## Br6 K2 Mo1 (R-3)
GGA-PBEsol results
density of states within about 0.2 eV of the Fermi level: 0.546 states/eV per atom
spin polarisation near the Fermi level: 100 %
largest spin moment on one atom: 1.950 μB

## Ag1 Cu3 Pt1 (R3m)
r²SCAN results
density of states within about 0.2 eV of the Fermi level: 0.317 states/eV per atom